First-principles data

LDA predicts that AgAuSn4Bi6 in P1, No. 1 (remark: doubtful: it includes the strain energy of another functional's geometry) has an alloy formation enthalpy from the Cc parent compounds AgSn2Bi3 and AuSn2Bi3 of 0.225 meV atom⁻¹.